Calculated properties

H on the O sublattice in amorphous HfO2/amorphous SiO2 between TiN(001) electrodes with 1.7 excess O per square nanometre, 10.9 Å from the electrode's outer plane at interface 1 (with the amorphous HfO2) and 1.3 Å from the boundary between the oxides, in the amorphous HfO2, at a site bonded to 3 Hf, 8.6×10¹³ per cm² by LAK (remark: one site in one model; another charge is nearly as low) -> formal charge state of the defect at the electrode's EF -1 e